Calculated properties

1. formation of [Pb(C2H2N3)(H2O)3]⁺ from [Pb(H2O)6]²⁺ and C2H2N3⁻ with release of 3 H2O in aqueous solution, ligand, in any protonation state: 1,2,4-triazole: r²SCAN-D4/SMD//B3LYP-D4 with no outer waters (remark: the same calculation in ωB97M-V/SMD missed its lab check; the method's mean absolute error on like measurements is 8.8 log units) base-10 logarithm of the binding constant K at 25 °C 9.5